DFT results

Compound & Case & Functional & Remark & E$_{vac}$ − E$_{CBM}$ [eV] \\
\hline
Hf1 O2 S3 Se1 Zr1 & nanosheet & HSEsol & doubtful & 3.65 \\